Within r2SCAN ΔSCF on r2SCAN+rVV10 geometries, an O atom (bonded to H and C, and to Al of the surface; donating an H bond to F) of intact adsorbed acetylacetone (enol) on AlN(0001) with 3/4 ML of F (1 ML = one per top-layer Al atom) (θ = 1.00 nm⁻²) (remark: its lab check passed, but had no case like this; the slab has an unscreened polarization field; the slab's own field lowers the top's lines by roughly 0.55 eV against the substrate's; a bond of the surface opens) is found to have an E_B(O 1s) (adsorbate-free surface E_vac = 0, calibrated to one experimental line) of 540.53 eV. The added Al atom (originally bonded to 5 F) carrying 2 OiPr (the surface has 2 F fewer) on α-AlF3(01-12) with one extra AlF3 formula unit (surface area of 1.92 nm² per cell) was studied in r2SCAN+rVV10, where its atomic charge of Al from Bader analysis equals 2.62 e, its total ligand charge by Bader partitioning equals -1.62 e, its outward displacement of the Al atom equals -0.06 Å, its bond length from the Al atom to its nearest bonded surface atom equals 1.87 Å and its N_b(Al–surface), remaining equals 2. Within rev-vdW-DF2, MoOCl3 adsorbed on Zn-precovered Mo(110) with 14.3 Zn atoms per nm² (in-plane cell area 1.12 nm²) (remark: this method missed its lab check on clean surfaces) is found to have a binding energy to the surface (negative if bound) of -1.80 eV. GaAs (space group F-43m) doped with 6.9×10²⁰ cm⁻³ Tl occupying 3.12% of the Ga sublattice (periodic charge-neutral doping, pristine r2SCAN lattice constants, SOC not included) was studied in LAK on r2SCAN geometries (remark: not checked against measurements), where its height of the L valley above the bottom of the conduction band in the pure host equals 0.269 eV and its change with doping in the height of the L valley above the conduction band edge equals 0.003 eV. Within DFT-r2SCAN, silicon(IV) oxide [#92] (low-cristobalite structure, sheared along [010] on the (001) plane, other five stress components relaxed) is found to have a minimum Si–O distance at maximum stress among atoms that are neighbors in the unstrained crystal of 1.6 Å and a largest separation of initially neighbouring silicon and oxygen atoms at the highest stress reached of 1.63 Å. An N atom (bonded to 2 C and Hf; one of 3 alike) of intact adsorbed Hf(NEtMe)4 on hydroxyl-covered m-HfO2(-111) with terminal OH at 2.3/nm², bridging OH at 2.3/nm² and H2O at 2.3/nm² (θ = 0.76 nm⁻²) was studied in r2SCAN ΔSCF on r2SCAN+rVV10 geometries (remark: its lab check passed, but had no case like this; at best metastable, as a reacted form is lower; a bond of the surface opens), where its E_B(N 1s) (adsorbate-free surface E_vac = 0, calibrated to one experimental line) equals 402.12 eV. Within DFT-HSE06, a Mg–W defect pair (Mg_Zn–W_In) in indium gallium zinc oxide [#10] (Ga and Zn ordered in rows, charge +1, spin 1, on the In site with 6 O at a mean 2.19 Å, about C1 symmetry, nucleus: In with 6 O at 2.14 to 2.23 Å, 3.34 Å from the atom with the most spin) (remark: sensitive to the k-mesh; the isotropic part lacks core polarization) is found to have an A_iso(¹¹⁵In) of 232 MHz and a b(¹¹⁵In) (A∥ = a + 2b) of 2.65 MHz. tungsten monocarbide [#187] (WC-type crystal, [11-2-3] shear loading on (11-22), cell otherwise free to relax) was studied in DFT-r2SCAN (remark: this method missed its lab check), where its theoretical strength in shear τ_th (first local maximum of the Cauchy stress) equals 58.8 GPa and its τ_ideal/G equals 0.177. Within PBEsol ΔSCF on r2SCAN+rVV10 geometries, a surface O atom (bonded to 3 La, and to Hf of the adsorbate; 1.0 Å below the adsorbate-free surface's top heavy atom) beside the adsorbed product of the step O-Hf(C5H5)(NMe2)2* + H2O → O-Hf(C5H5)(NMe2)(OH)* + HNMe2 (earlier: HfCp(NMe2)3 binds at O-H and loses NMe2 as HNMe2) on (0001)-oriented hexagonal La2O3 with a hydroxylated surface carrying 10.0 OH sites per nm² (θ = 0.83 nm⁻²) (remark: its lab check passed, but had no case like this; one of several forms of this termination; the surface is metastable, as it has a lower form; the substrate's O line converged slowly; the product may have lower forms; a little less sure, as it converged slowly) is found to have an oxygen 1s core-electron binding energy shift (ΔCEBE) from the same level in the substrate of 0.48 eV. Within HISS, a Zn–vacancy defect pair (Zn_Ga–V_Ga) in zinc-blende gallium monoarsenide [#216] (total magnetic moment 1 μB for q = -1 and 0 μB for q = -2) (remark: the same atoms are lower as another defect; the spin is unsure; the pair isn't bound at some charges) is found to have a total mass-weighted distortion ΔQ (-1/-2) of 3.80 amu^½ Å and a largest atomic displacement between the -1 and -2 charge states of 0.29 Å. Within DFT-HSE06, Co incorporated on the In sublattice in bixbyite indium sesquioxide (charge -1, spin 3/2, on the In site with 6 O at a mean 2.19 Å, about C2 symmetry, nucleus: In with 6 O at 2.15 to 2.24 Å, 3.32 Å from the atom with the most spin, mean of 2 alike) (remark: rough, as it's sensitive to the k-mesh; the isotropic part lacks core polarization) is found to have a smallest-magnitude principal value of the ¹¹⁵In hyperfine tensor of -7.82 MHz, an intermediate-magnitude principal value of the ¹¹⁵In hyperfine tensor of -8.67 MHz and a ¹¹⁵In hyperfine A-tensor eigenvalue with the largest absolute value of -9.08 MHz. Within rev-vdW-DF2//r2SCAN+rVV10, the etch step (*Si)GeCl3 + Cl(g) → *Si• + GeCl4(g) (Cl• breaking the last Ge-Si back bond, from the Ge side) on Si(111) with one H bonded to every outermost Si atom (surface area of 1.15 nm² per cell) (remark: r2SCAN+rVV10 missed its lab check on barriers; semilocal DFT tends to lower or remove radicals' barriers; without the halogen atom's spin-orbit coupling) is found to have an apparent activation barrier relative to the separated reactants of -0.27 eV. A Be–Mn defect pair (Be_Ga–Mn_Ga) in wurtzite gallium mononitride (charge +1, spin 1, about Cs symmetry, nucleus: Mn with 4 N at 1.72 to 1.84 Å, part of the defect and with the most spin) was studied in PBEsol on HSE06 geometries (remark: transition-metal guests' couplings missed their lab check; the orbital term is left out, and may be large), where its isotropic part of the manganese-55 hyperfine interaction equals -85.0 MHz and its A_aniso(⁵⁵Mn) (A∥ = A_iso + 2A_aniso) equals -25.1 MHz. Within DFT-HSE06, a vacancy–H defect pair (V_C–H_i) in carbon [#227] (total magnetic moment 2 μB for q = -1 and 1 μB for q = -2) (remark: such energies were too low in their lab check) is found to have a vertical emission energy for radiative electron capture at charge state -1 of 0.72 eV, a vertical defect-to-conduction-band transition energy, initial charge -2 of 1.02 eV, an E_em for hole capture at q = -2 (vertical, if radiative) of 4.28 eV and an E_abs for hole photoemission to the valence band from q = -1 (vertical) of 4.57 eV. Gd incorporated on the Ge sublattice in alpha-quartz germanium oxide [#152] was studied in r2SCAN with HSE06 band edges (remark: the carriers may be the host's own; a charge may not be stable; a further charge may be stable; this method missed its lab check), where its highest stable charge state equals 3 e. Within DFT-r2SCAN, an O atom (bonded to 3 Ga; 3.64 Å from the defect) at interstitial H (charge +1; as a hydroxyl; nearest metals Ga at 2.4 Å, Ga at 2.5 Å, Ga at 2.5 Å, Ga at 2.6 Å and Ga at 3.0 Å) in amorphous Ga2O3 (remark: such values missed their lab check; a learned potential made the glass) is found to have a ¹⁷O quadrupolar coupling constant C_Q of 5.42 MHz and an asymmetry η_Q of the quadrupole coupling tensor of 0.48.